DFT results

Task: estimate the LDA (VWN) result for RuSn5U (space group P4/mmm).
Answer: net magnetic moment μ 0.33 Bohr magnetons per atom

Task: estimate the DFT (PBEsol) result for Cl6FeMg (space group R-3) (ferromagnetic (10-10) sheets with alternating magnetization).
Answer: net magnetic moment μ 0.00 Bohr magnetons per atom

Task: estimate the r2SCAN meta-GGA result for IrMoO6Ru (space group P-3m1) (ordered P-3m1 structure with 33% unlike-atom pairs) (remark: not the ground state).
Answer: net magnetic moment μ 0.22 Bohr magnetons per atom

Q: What does DFT (PBEsol) give for Ni2Pt (space group P-3m1)?
A: The net magnetic moment μ is 0.52 Bohr magnetons per atom.

Q: What does BEEF-vdW give for LaTa2Fe3 (space group P4/mmm) (spins alternating (110) planes)?
A: The net magnetic moment μ is 0.00 Bohr magnetons per atom.

Q: What does r2SCAN meta-GGA give for γ′-Co3Ti (under uniaxial strain of +0.75% in the [111] direction) (remark: doubtful)?
A: The net magnetic moment μ is 0.70 Bohr magnetons per atom.

Task: estimate the HSE06+D3(BJ) result for Nb2S8TiV (space group P-3m1).
Answer: net magnetic moment μ 0.09 Bohr magnetons per atom

Q: What does DFT (PBEsol) give for Nb2Mn3Mo (space group R-3m)?
A: The net magnetic moment μ is 0.50 Bohr magnetons per atom.

Task: estimate the rVV10 result for alpha-oxygen (O) (-1.5% isotropic strain within the (100) plane).
Answer: net magnetic moment μ 1.00 Bohr magnetons per atom

Q: What does mTASK give for Br2CuFeI2 (space group P1) (+2% isotropic strain within the (001) plane)?
A: The net magnetic moment μ is 0.00 Bohr magnetons per atom.

Q: What does DFT (PBEsol) give for KO3Ru (space group P21/c) (remark: doubtful: the cell isn't fully relaxed)?
A: The net magnetic moment μ is 0.05 Bohr magnetons per atom.

Task: estimate the SCAN+rVV10 result for Mn2SeTe (space group Pmmn) (remark: not the ground state).
Answer: net magnetic moment μ 2.49 Bohr magnetons per atom

Task: estimate the HSE06 hybrid DFT result for CrPt12Zn3 (space group P4/mmm).
Answer: net magnetic moment μ 0.16 Bohr magnetons per atom

Task: estimate the DFT (PBEsol) result for In3Mg2MnS8 (space group R-3m).
Answer: net magnetic moment μ 0.29 Bohr magnetons per atom

Q: What does HSE06 hybrid DFT give for CoFe5Ni2Pd2 (space group P4/mmm) (+1% isotropic strain within the (001) plane) (remark: doubtful: it relaxed to a cell whose proportions differ from the given one's by over 8%)?
A: The net magnetic moment μ is 2.13 Bohr magnetons per atom.

Q: What does LAK give for I6KMnSnTl (space group R3)?
A: The net magnetic moment μ is 0.50 Bohr magnetons per atom.

Task: estimate the r2SCAN meta-GGA result for Co2Cu2Pt3 (space group R3m).
Answer: net magnetic moment μ 0.64 Bohr magnetons per atom

Task: estimate the DFT (PBEsol) result for CsMoSO6 (space group P312).
Answer: net magnetic moment μ 0.02 Bohr magnetons per atom

Task: estimate the WC result for GaMnO3 (space group P63/mmc).
Answer: net magnetic moment μ 0.80 Bohr magnetons per atom

Task: estimate the LAK result for α-O4Sr2V.
Answer: net magnetic moment μ 0.14 Bohr magnetons per atom

Task: estimate the HSE06 hybrid DFT result for Fe2Sn4Zn (space group R-3m) (remark: not the ground state).
Answer: net magnetic moment μ 0.70 Bohr magnetons per atom

Task: estimate the r2SCAN meta-GGA result for Cd2Fe3Tl (space group P4/mmm).
Answer: net magnetic moment μ 1.42 Bohr magnetons per atom

Q: What does r2SCAN meta-GGA give for TbOF (space group Cmme) (on the lattice of ErOF)?
A: The net magnetic moment μ is 0.00 Bohr magnetons per atom.

Q: What does PBEsol+SOC give for D03-ordered AlFe3 (-3.6% [111] uniaxial strain, lateral dimensions fixed)?
A: The net magnetic moment μ is 1.37 Bohr magnetons per atom.
In experiments on unstrained AlFe3 (Fm-3m), the saturation moment per atom is 1.3 μB.